Task: estimate the r2SCAN on r2SCAN+rVV10 geometries result for intact adsorbed MeNH2 on bare Rh(111) slab (adsorbate coverage of 1.01 per nm²).
Answer: work function of the adsorbate-covered surface 4.12 eV

Q: What does r2SCAN give for the a fault with a vector of about [0.32 -0.5 0.18], which began as the Al-rich antiphase boundary on (1 0 1) with displacement vector 1/2[1 -1 0] in L12 Al3Sc (remark: it slid to another displacement vector as it relaxed)?
A: The largest-hole radius (distance to nearest atomic nucleus) is 2.04 angstrom.

Task: estimate the r2SCAN result for an O atom (bonded to 2 Ga and 2 Zn; to 2 Ga and 1 Zn without the defect; 2.89 Å from the defect) at an O vacancy (charge +2; the missing O was bonded to 2 Ga and 2 Zn; nearest metals Ga at 1.8 Å, Zn at 2.3 Å, Zn at 2.6 Å, Ga at 2.6 Å and Zn at 3.0 Å) in amorphous oxide of Ga and Zn in the atomic ratio 2:1 (remark: such values missed their lab check; a learned potential made the glass; includes a lasting rearrangement of the glass).
Answer: ¹⁷O quadrupolar coupling constant C_Q 3.56 MHz and electric field gradient asymmetry parameter 0.78

Q: What does HSE06 on r2SCAN+rVV10 geometries give for polar orthorhombic (Pca21) Hf0.5Zr0.5O2 with Ce on 6.25% of the cation sites ((111) film at +3% biaxial strain, one quasi-random Hf15Zr15Ce2O64 cell) (remark: not checked against measurements)?
A: The computed bandgap energy (counting any defect levels) is 3.9 eV.

Q: What does r2SCAN + transition-state theory with r2SCAN vibrations give for Si–vacancy pair on the Hf sublattice in hafnium monosilicide (Pnma) (remark: this method missed its lab check on diffusion in compounds; a lower path may exist)?
A: The log10 of the defect diffusion coefficient along the c axis in cm²/s at 300 °C is -28.5.

Task: estimate the r2SCAN+rVV10 result for the reaction Sn* + F* + Sn(acac)2(g) → Sn(acac)* + SnF(acac)(g) at a top Sn atom (originally bonded to 6 F) on SnF4(001) (1.65 nm² supercell) (remark: not checked against measurements).
Answer: reaction energy for uptake of the ligand -0.83 eV

Task: estimate the r2SCAN result for the bcc Mo(110) / 3 atomic planes of Ta-terminated rock-salt TaN(111) / hcp Ru(0001) junction (films in order from the bottom, supercell of 10/9/12 surface cells, strained ≤ 2.5% to match, close-packed rows of each film at 0° then 29° to those of the film below) (remark: an idealized interface).
Answer: upper-interface interlayer spacing, TaN–Ru 2.24 angstrom, shortest N–Ru interatomic distance at the upper Ru/TaN interface 3.61 angstrom and shortest Ta–Ru interatomic distance at the upper Ru/TaN interface 2.45 angstrom

Q: What does r2SCAN+rVV10 give for the reaction P=O + NH3 → P(NH2)-OH of one molecule with one P=O bond in borophosphosilicate glass with three B and two P to 14 Si (modelled as Si28B6P4O75) (at one 1.45 Å bond picked as typical, with the attacked P bonded to O at 1.45, O at 1.57, O at 1.57 and O at 1.60 Å, and the double bond's O to 1 P) (remark: this method missed its lab check on reaction energies; the glass is a bond-switching model)?
A: The ΔG_rxn (25 °C, each gas at 1 bar) is 1.28 eV, the ΔG_rxn (400 °C, each gas at 1 bar) is 1.93 eV and the ΔG_rxn (900 °C, each gas at 1 bar) is 2.75 eV.

Task: estimate the rev-vdW-DF2//r2SCAN+rVV10 result for the reaction [C4H7O]* + Ru(tmm)(CO)3 → [C4H7O]Ru(tmm)(CO)2* + CO (Ru(tmm)(CO)3 = tricarbonyl(trimethylenemethane)ruthenium) at a full inhibitor layer of butanal (bound by butanal → C4H7O* + ½ H2; 3.8 per nm²), less one molecule per cell, on bare Ru(0001) (1.57 nm² cell) (remark: not checked against measurements; the separated products may be too high).
Answer: energy of the separated products relative to the separated reactants 0.05 eV

Task: estimate the rev-vdW-DF2 on r2SCAN+rVV10 geometries result for single Pt atom on S-deficient freestanding monolayer 1T-ZrS2, with a closest pair of S atoms removed from the top and bottom surfaces (remark: the same calculation in r2SCAN+rVV10 missed its lab check; the empty opening is metastable).
Answer: E_bind at the most favourable binding site, free-atom reference, positive when bound 6.88 eV, transition-state energy relative to the isolated atom, for passage through the sheet -5.73 eV, relative energy of the deepest site (zero: adatom on pristine sheet) -1.92 eV and transition-state energy of through-layer migration, adatom on the pristine layer as reference -0.78 eV

Q: What does r2SCAN+rVV10 give for the coincidence interface of Ir(111) with N-terminated TiN(111) (lattices matched 16:13 by surface cells, in-plane rotation 13.9°, TiN lattice strained to fit by 0.8% and 0.8%) (remark: the same calculation in r2SCAN missed its lab check; an idealized interface)?
A: The work of adhesion is 2.51 J/m² and the W_sep (each side retains its interfacial atoms) is 3.21 J/m².

Task: estimate the r2SCAN result for an H on metal at an O vacancy holding one H (charge -1; with two electrons trapped on metals) in amorphous InGaZnO4 with a low mass density of 5.53 g cm⁻³ (remark: such values missed their lab check, which had only other elements; a learned potential made the glass; some sites may ionize in a larger cell; some sites aren't minima in HSE06; some sites include a lasting rearrangement of the glass; most sites are probably less stable than at charge +1).
Answer: size of the quadrupole coupling C_Q of ²H (mean over the 5 sites where it's bonded to 1 In and 1 Ga) 0.068 MHz